First-principles data

At the PBEsol level, Au at a Σ = 11 (332)[1-10] symmetric tilt GB in body-centred cubic Mo (one solute atom per 0.93 nm²) (remark: only its sign in r2SCAN was checked against measurements) shows a change in ideal work of separation per segregant atom, Rice-Wang thermodynamic model, segregant at its most favourable site on either fracture surface (negative if embrittling) of -0.79 eV.